Computed values

DFT-r2SCAN gives Si substituting for Ir at the Σ5 (310)[001] symmetric tilt grain boundary in IrAl with the CsCl structure (on an Ir site at a distance of 0.2 Å from the grain boundary plane, 1 solute atom per 0.85 nm² of boundary) (remark: not checked against measurements; the solute relaxes over 1 Å off that site) an energy change on moving the solute from a substitutional site in bulk IrAl to the segregation site of -2.40 eV.